[HSE06 hybrid DFT] ClF3Li2Pd (space group Amm2, no. 38): enthalpy of formation = -2.01 eV per atom
[r²SCAN+D4] ordered Cs0.5Rb0.5GaO2 (space group I-4, no. 82): directionally averaged hole effective mass (harmonic mean) = 2.359 m₀
[HSE06 hybrid DFT] F6ScY (space group Fm-3m, no. 225), in the unit cell of YGaF6: calculated band gap = 9.80 eV
[PBEsol+U+SOC] CaMo2O4 (space group I4_1/amd, no. 141): magnetic moment per atom = 0.00 μ_B/atom
[HSE06+D3(BJ)] 3R-niobium diselenide: lowest zone-centre optic mode frequency (negative when imaginary) = 146.2 1/cm
[r2SCAN meta-GGA] In2Al3N3P2 (space group R3m): calculated band gap = 0.00 eV
[r²SCAN+D3(BJ)] HfMo3N4 (space group Pm-3m, no. 221), in the unit cell of HfTi3N4: calculated band gap = 0.00 eV
[HISS] CCsO3 (space group R-3c, no. 167): Voigt–Reuss–Hill shear modulus = 3.71 GPa, Hill-averaged Young's modulus = 10.11 GPa, elastic constant C11 = 21.79 GPa, elastic constant C12 = 9.85 GPa, elastic constant C13 = 10.37 GPa, elastic constant C33 = 12.22 GPa